CrAl2 (space group I41/amd), (001) surface, 5.8 Å film
functional: LDA
density of states within about 0.2 eV of the Fermi energy: 0.673 states/eV per atom
spin polarization around the Fermi energy: -16.20 %
largest local magnetic moment (spin contribution): 3.352 Bohr magnetons

WTiO4 (space group P2_1, #4), (001) surface plane, 10.1 Å thin film
functional: HSE06
theoretical Eg: 0.79 eV

BaRh2P2 (space group I4/mmm), Fe substituting for Rh, 1 in 10
functional: HSE06
energy of substitution: 1.63 eV

WNi14Ga (space group P4/mmm), neutral Ni vacancy (site 2 of 5), 32-atom cell, from the pure elements
functional: PBEsol
formation energy: 1.41 eV

CaAl2O4 (monocalcium aluminate) (space group P2_1/m, #11), tin atom occupying an aluminum lattice site (site 1 of 2), 1 of 8 replaced
functional: LDA
total spin moment ms of the cell: 0.967 Bohr magnetons
largest local magnetic moment (spin contribution): 0.559 Bohr magnetons

Ti2AlO5 (space group Cmcm, #63), (001) surface plane, 14.5 Å thin film
functional: PBEsol+DMFT
largest lasting magnetic moment of any d shell in the paramagnetic regime: 0.868 Bohr magnetons
largest equal-time local magnetic moment of any d shell: 1.403 Bohr magnetons

La2BiTe (space group I4_1/amd, #141)
functional: r²SCAN
theoretical Eg: 0.00 eV

BaMgAu2Al2 (space group P-3m1, #164), (11-20) surface plane, 6.7 Å thin film
functional: PBEsol
density of states within about 0.2 eV of the Fermi energy: 0.684 states/eV per atom